Computed values

At the r2SCAN+rVV10 level, a surface O atom (bonded to 2 Ti, and to C of the adsorbate; 0.2 Å above the adsorbate-free surface's top heavy atom) beside intact adsorbed hexafluoroacetylacetone (enol) on bare, unpassivated (101) surface of the anatase polymorph of TiO₂ (θ = 0.86 nm⁻²) (remark: at best metastable, as a reacted form is lower) shows a shortest bond length O-Ti of 2.01 Å, a longest bond length O-Ti of 2.12 Å and a bond length O-C (to the adsorbate) of 1.42 Å.